| formula | case | theory | remark | result |
|---|---|---|---|---|
| an isolated pair of neutral Lu atoms | lowest electronic state found, head-on collision, by centre-of-mass energy | scalar-relativistic PBE0 | not checked against measurements | classical turning point at 1 eV 2.222 Å; classical turning point at 3 eV 2.027 Å; classical turning point at 10 eV 1.740 Å; classical turning point at 30 eV 1.470 Å; classical turning point at 100 eV 1.195 Å; classical turning point at 300 eV 0.967 Å |
| two-atom system of uncharged Os and Hg in free space | lowest-energy electronic solution found, head-on encounter, energy as E$_{CM}$ | scalar-relativistic r2SCAN | not checked against measurements | classical turning point at 300 eV 1.027 Å; classical turning point at 1000 eV 0.785 Å; classical turning point at 3000 eV 0.592 Å |
| two-atom system of uncharged Fe and Ga in free space | lowest-energy electronic solution found, head-on encounter, energy as E$_{CM}$ | scalar-relativistic CCSD(T) | not checked against measurements; less sure, as one determinant describes the pair poorly | classical turning point at 3 eV 1.727 Å |